Computed values

r²SCAN + T-matrix and Boltzmann transport gives a Ge_Sb center in GaSb (q = -1, defect density 1×10²⁰ cm⁻³, without phonon-carrier scattering) (remark: this method missed its lab check on dopants that give free carriers; the defect's scattering is probably a little low) a lattice thermal conductivity reduction at room temperature of 14 % and a defect contribution to the thermal resistivity at room temperature of 4.5 m K/kW.
HSE06 (partly with r²SCAN force constants) + T-matrix and Boltzmann transport predicts that a Cr_Ge center in zinc blende GeSi (space group #216) (ordered structure, neutral charge state, 2 unpaired electrons, defect concentration 1×10²⁰ cm⁻³) (remark: the same calculation in r2SCAN missed its lab check; leaves out scattering by the defect's spin or reorientation; from a small supercell, whose images affect the defect strongly; the real, disordered material conducts heat much less well) has a lattice thermal conductivity reduction at room temperature of 60 % and a defect contribution to the thermal resistivity at room temperature of 11 m K/kW.
r²SCAN + T-matrix and Boltzmann transport predicts that Mg on Ga's site in β-Ga2O3 (space group C2/m) (octahedral Ga site, charge -1, no free-carrier scattering, 1e20 defects/cm³, averaged over directions) (remark: this method missed its lab check on dopants that give free carriers; the defect's scattering is probably a little low; probably a little high, from the phonon mesh) has a lattice thermal conductivity reduction at room temperature of 4.5 % and a defect contribution to the thermal resistivity at room temperature of 2.5 m K/kW.
PBEsol (partly with r²SCAN force constants) + T-matrix and Boltzmann transport predicts that an O_C center in 4H-SiC (4H phase, 1×10²⁰ cm⁻³ defects on C h sites, charge state +2, without free-carrier scattering, orientationally averaged) (remark: the same calculation in r2SCAN missed its lab check on dopants that give free carriers; the defect's scattering is probably a little low) has a lattice thermal conductivity reduction at room temperature of 43 % and a defect contribution to the thermal resistivity at room temperature of 1.7 m K/kW.
r²SCAN + T-matrix and Boltzmann transport predicts that a Fe_i center in GaAs (charge state 0, 2 unpaired spins, defect concentration 1e20 cm⁻³) (remark: this method missed its lab check; leaves out scattering by the defect's spin or reorientation) has a lattice thermal conductivity reduction at room temperature of 35 % and a defect contribution to the thermal resistivity at room temperature of 13 m K/kW.
r²SCAN + T-matrix and Boltzmann transport predicts that an As_Zr center in monoclinic ZrO2 (space group #14) (charge state -1, free-carrier scattering neglected, defect concentration 1 × 10²⁰ cm⁻³, directionally averaged) (remark: this method missed its lab check on dopants that give free carriers; the defect's scattering is probably a little low; the host's anharmonic force constants fit less well than usual) has a lattice thermal conductivity reduction at room temperature of 9.6 % and a defect contribution to the thermal resistivity at room temperature of 9.8 m K/kW.
r²SCAN + T-matrix and Boltzmann transport predicts that a Ru_Al center in AlAs (q = +1, defect density 1×10²⁰ cm⁻³, without phonon-carrier scattering) (remark: this method missed its lab check on dopants that give free carriers; the defect's scattering is probably a little low) has a lattice thermal conductivity reduction at room temperature of 55 % and a defect contribution to the thermal resistivity at room temperature of 12 m K/kW.
r²SCAN + T-matrix and Boltzmann transport gives a B_In center in ZnInGaO4 (space group #160) (host modeled as ordered, neutral charge state, relaxed off-site geometry similar to B_i + neighboring vacancy, 1E20 defects/cc, directional avg.) (remark: this method missed its lab check; the real, disordered material conducts heat much less well; probably a little high, from the phonon mesh) a lattice thermal conductivity reduction at room temperature of 30 % and a defect contribution to the thermal resistivity at room temperature of 17 m K/kW.
PBEsol (partly with r²SCAN force constants) + T-matrix and Boltzmann transport gives a Co_B center in c-BN (charge state -1, 3 unpaired electrons, free-carrier scattering neglected, defect concentration 1 × 10²⁰ cm⁻³) (remark: the same calculation in r2SCAN missed its lab check on dopants that give free carriers; the defect's scattering is probably a little low; leaves out scattering by the defect's spin or reorientation) a lattice thermal conductivity reduction at room temperature of 59 % and a defect contribution to the thermal resistivity at room temperature of 1.6 m K/kW.
HSE06 (partly with r²SCAN force constants) + T-matrix and Boltzmann transport predicts that a P_In center in InN (charge state +2, free-carrier scattering neglected, defect concentration 1 × 10²⁰ cm⁻³, directionally averaged) (remark: the same calculation in r2SCAN missed its lab check on dopants that give free carriers; the defect's scattering is probably a little low) has a lattice thermal conductivity reduction at room temperature of 54 % and a defect contribution to the thermal resistivity at room temperature of 9.1 m K/kW.
PBEsol (partly with r²SCAN force constants) + T-matrix and Boltzmann transport predicts that a Sc_Mg center in MgO (q = +1, defect density 1×10²⁰ cm⁻³, without phonon-carrier scattering) (remark: the same calculation in r2SCAN missed its lab check on dopants that give free carriers; the defect's scattering is probably a little low) has a lattice thermal conductivity reduction at room temperature of 11 % and a defect contribution to the thermal resistivity at room temperature of 2.2 m K/kW.
HSE06 (partly with r²SCAN force constants) + T-matrix and Boltzmann transport predicts that As on N's site in wurtzite AlN (space group P63mc) (neutral, 1e20 defects/cm³, averaged over directions) (remark: the same calculation in r2SCAN missed its lab check) has a lattice thermal conductivity reduction at room temperature of 61 % and a defect contribution to the thermal resistivity at room temperature of 4.6 m K/kW.
r²SCAN + T-matrix and Boltzmann transport gives a B_Al center in zinc blende AlP (space group #216) (neutral defects at 1e20 cm⁻³) (remark: this method missed its lab check) a lattice thermal conductivity reduction at room temperature of 34 % and a defect contribution to the thermal resistivity at room temperature of 4.8 m K/kW.
r²SCAN + T-matrix and Boltzmann transport predicts that an Al_In center in bixbyite In2O3 (space group #206) (indium site of S6 point symmetry, charge q = +2, scattering from mobile carriers omitted, [defect] = 1 × 10²⁶ m⁻³) (remark: this method missed its lab check on dopants that give free carriers; the defect's scattering is probably a little low) has a lattice thermal conductivity reduction at room temperature of 27 % and a defect contribution to the thermal resistivity at room temperature of 28 m K/kW.
r²SCAN + T-matrix and Boltzmann transport predicts that a Cu_C center in C (space group #227) (charge state 0, 3 unpaired spins, defect concentration 1e20 cm⁻³) (remark: this method missed its lab check; leaves out scattering by the defect's spin or reorientation) has a lattice thermal conductivity reduction at room temperature of 75 % and a defect contribution to the thermal resistivity at room temperature of 1.3 m K/kW.
r²SCAN + T-matrix and Boltzmann transport gives Mg on Zn's site in wurtzite ZnO (space group P63mc) (neutral, 1e20 defects/cm³, averaged over directions) (remark: this method missed its lab check) a lattice thermal conductivity reduction at room temperature of 10 % and a defect contribution to the thermal resistivity at room temperature of 2.3 m K/kW.
r²SCAN + T-matrix and Boltzmann transport gives an Au_Sn center in rutile SnO2 (charge state +1, free-carrier scattering neglected, defect concentration 1 × 10²⁰ cm⁻³, directionally averaged) (remark: this method missed its lab check on dopants that give free carriers; the defect's scattering is probably a little low) a lattice thermal conductivity reduction at room temperature of 16 % and a defect contribution to the thermal resistivity at room temperature of 4.0 m K/kW.
PBEsol (partly with r²SCAN force constants) + T-matrix and Boltzmann transport gives a W_Ga center in GaN (charge state +3, free-carrier scattering neglected, defect concentration 1 × 10²⁰ cm⁻³, directionally averaged) (remark: the same calculation in r2SCAN missed its lab check on dopants that give free carriers; the defect's scattering is probably a little low; from a small supercell, whose images affect the defect strongly) a lattice thermal conductivity reduction at room temperature of 63 % and a defect contribution to the thermal resistivity at room temperature of 7.5 m K/kW.
PBEsol (partly with r²SCAN force constants) + T-matrix and Boltzmann transport gives an As_Ga center in GaP (q = +2, defect density 1×10²⁰ cm⁻³, without phonon-carrier scattering) (remark: the same calculation in r2SCAN missed its lab check on dopants that give free carriers; the defect's scattering is probably a little low) a lattice thermal conductivity reduction at room temperature of 24 % and a defect contribution to the thermal resistivity at room temperature of 3.3 m K/kW.
PBEsol (partly with r²SCAN force constants) + T-matrix and Boltzmann transport gives a Ta_In center in InP (q = +2, defect density 1×10²⁰ cm⁻³, without phonon-carrier scattering) (remark: the same calculation in r2SCAN missed its lab check on dopants that give free carriers; the defect's scattering is probably a little low; from a small supercell, whose images affect the defect strongly) a lattice thermal conductivity reduction at room temperature of 62 % and a defect contribution to the thermal resistivity at room temperature of 31 m K/kW.
PBEsol (partly with r²SCAN force constants) + T-matrix and Boltzmann transport gives an Au_i center in Si (q = +1, defect density 1×10²⁰ cm⁻³, without phonon-carrier scattering) (remark: the same calculation in r2SCAN missed its lab check on dopants that give free carriers; from a small supercell, whose images affect the defect strongly; rough, as an atom is too loosely held to be harmonic) a lattice thermal conductivity reduction at room temperature of 67 % and a defect contribution to the thermal resistivity at room temperature of 15 m K/kW.
PBEsol (partly with r²SCAN force constants) + T-matrix and Boltzmann transport gives a Ni_Al center in alpha-Al2O3 (charge state +1, free-carrier scattering neglected, defect concentration 1 × 10²⁰ cm⁻³, directionally averaged) (remark: the same calculation in r2SCAN missed its lab check on dopants that give free carriers; the defect's scattering is probably a little low) a lattice thermal conductivity reduction at room temperature of 9.1 % and a defect contribution to the thermal resistivity at room temperature of 2.7 m K/kW.
r²SCAN + T-matrix and Boltzmann transport gives a Sn_Si center in beta-Si3N4 (neutral defects, 1 × 10²⁰ cm⁻³, directionally averaged) (remark: this method missed its lab check; may not be converged in the phonon mesh; this method makes the pure crystal's conductivity far too high; a defect's relative effect may be much too large) a lattice thermal conductivity reduction at room temperature of 66 %.
HSE06 (partly with r²SCAN force constants) + T-matrix and Boltzmann transport predicts that C on As's site in cubic BAs (space group F-43m) (charge -1, no free-carrier scattering, 1e20 defects/cm³) (remark: the same calculation in r2SCAN missed its lab check on dopants that give free carriers; from a small supercell, whose images affect the defect strongly) has a lattice thermal conductivity reduction at room temperature of 86 % and a defect contribution to the thermal resistivity at room temperature of 3.7 m K/kW.